First-principles data

compound & functional & distance between the newly bonded In and Br atoms in the first product [Å] & Mayer bond order of the new In-Br bond in the first product & Hirshfeld partial charge on the In atom of the first product [e] & d(H–Cl) of the new bond in the second product [Å] & H-Cl Mayer BO (bond formed, product 2) \\
\hline
the gas-phase protolysis InCl3 + HBr → InBrCl2 + HCl & ωB97X-D3(BJ) & 2.41 & 1.08 & 0.63 & 1.28 & 0.99 \\